{"formula": "gas-phase reaction [CaBr2]2 → 2 CaBr2", "xc": "r²SCAN-D4//PBE0-D3(BJ)", "remark": "not checked against measurements", "Δ_dissH(298 K) [kJ/mol]": 207.6}
{"formula": "gas-phase reaction [TiI4]2 → 2 TiI4", "xc": "ωB97M-V//PBE0-D3(BJ)", "remark": "not checked against measurements; the dimer is a loose pair", "Δ_dissH(298 K) [kJ/mol]": 20.8, "Gibbs free energy of reaction at 298 K and 1 bar [kJ/mol]": -29, "Gibbs free energy of reaction at 500 K and 1 bar [kJ/mol]": -68, "Gibbs free energy of reaction at 700 K and 1 bar [kJ/mol]": -107}
{"formula": "gas-phase reaction [Sn(OEt)2]2 → 2 Sn(OEt)2", "xc": "PBE0-D3(BJ)", "remark": "not checked against measurements", "Δ_dissH(298 K) [kJ/mol]": 163.2, "entropy of reaction at 298 K and 1 bar [J/(mol K)]": 201}
{"formula": "the gas-phase reaction [Ga(NH2)3]2 → 2 Ga(NH2)3", "xc": "ωB97M-V//PBE0-D3(BJ)", "remark": "not checked against measurements", "Δ_dissH(298 K) [kJ/mol]": 156.4, "Gibbs free energy of reaction at 298 K and 1 bar [kJ/mol]": 106, "Gibbs free energy of reaction at 500 K and 1 bar [kJ/mol]": 69, "Gibbs free energy of reaction at 700 K and 1 bar [kJ/mol]": 31}
{"formula": "the gas-phase reaction [Mg(nPr)2]2 → 2 Mg(nPr)2", "xc": "ωB97M(2)//PBE0-D3(BJ)", "remark": "not checked against measurements", "Δ_dissH(298 K) [kJ/mol]": 110.5}
{"formula": "the gas-phase reaction [ZnClI]2 → 2 ZnClI", "xc": "PBE0-D3(BJ)", "remark": "not checked against measurements", "Δ_dissH(298 K) [kJ/mol]": 91.4, "entropy of reaction at 298 K and 1 bar [J/(mol K)]": 150}
{"formula": "the gas-phase reaction [BH2Br]2 → 2 BH2Br", "xc": "r²SCAN-D4//PBE0-D3(BJ)", "remark": "not checked against measurements", "Δ_dissH(298 K) [kJ/mol]": 109.0}
{"formula": "gas-phase reaction [BEtCl2]2 → 2 BEtCl2", "xc": "PBE0-D3(BJ)", "remark": "not checked against measurements; the dimer is a loose pair", "Δ_dissH(298 K) [kJ/mol]": 15.1, "entropy of reaction at 298 K and 1 bar [J/(mol K)]": 166}